DFT results

Crystal & Space group & Case & Functional & Result \\
\hline
La2YBiO4Te2 & Amm2 & -3% uniaxial strain along [010] & r2SCAN & lattice constant a 5.770 Å; cell parameter along the b axis 5.555 Å; length of lattice vector c 12.97 Å; mass density 7.149 g cm⁻³; average nearest-neighbor distance 2.523 Å; min. O–1NN distance 2.256 Å \\
RuCo$_2$Ni$_2$Si$_{10}$ & R3m, no. 160 & (0001) plane strained biaxially by -2.4% & r2SCAN & V/N 12.7 Å3/atom \\
Cu$_2$HgSiS$_4$ & I$\bar{4}$2m, no. 121 & under 8 GPa pressure & PBEsol & m$_e$* 0.17 m₀ \\
C$_4$S$_6$ & P2$_1$/c, no. 14 & - & r2SCAN+D3(BJ) & harmonic average of the effective mass of holes over crystal directions 1.887 m₀ \\